The (110) surface of C (Fd-3m) (3.8 Å film, hydrogen-capped) was studied in GGA-PBE, where its surface energy γ relative to the bulk crystal and gas-phase H$_2$ equals -0.811 J/m^2. Within PET-OMat-S (machine-learned potential), the ordered Si$_{0.5}$Ge$_{0.5}$ (100) surface (Pmma) (9.9 Å slab, dangling bonds saturated with H) is found to have a surface energy γ relative to the bulk crystal and gas-phase H$_2$ of 0.154 J/m^2. Within rSCAN, the hexagonal-diamond Ge (0001) surface (13.4 Å slab, dangling bonds saturated with H) (remark: doubtful: it includes the strain energy of another functional's geometry) is found to have a surface energy γ relative to the bulk crystal and gas-phase H$_2$ of 0.263 J/m^2. the 3C-SiC (110) surface (13.9 Å slab, dangling bonds saturated with H) was studied in TPSS (remark: doubtful: it includes the strain energy of another functional's geometry), where its surface energy γ relative to the bulk crystal and gas-phase H$_2$ equals -0.043 J/m^2.